| Crystal | Space group | Method | Number of 5d electrons per hafnium atom in filled states | Occupied Hf 5d band centre relative to E_F [eV] | Number of 5d electrons per tantalum atom in filled states | Occupied Ta 5d band centre relative to E_F [eV] | Number of 3d electrons per cobalt atom in filled states | Occupied Co 3d band centre relative to E_F [eV] |
|---|---|---|---|---|---|---|---|---|
| HfTaCo4 | #216 | r2SCAN | 3.2 | -2.93 | 4.1 | -2.74 | 7.8 | -2.72 |